According to BEEF-vdW, LiIrTe2 (space group P-3m1) (+4.5% shear strain between [11-20] and [1-100]) (remark: doubtful: the differences between the cells may be largely numerical noise or rounding; without LO-TO splitting) has a highest-frequency Γ mode without LO–TO splitting of 316 cm⁻¹.
At the HISS level, B11 TiAg (remark: without LO-TO splitting) shows a highest-frequency Γ mode without LO–TO splitting of 328 cm⁻¹.